Calculated properties

formula, space group, method, formation enthalpy [eV atom⁻¹]
Al2GaInSc8N12, P-1, MACE-MPA-0+D3(BJ) (machine-learned potential), -1.61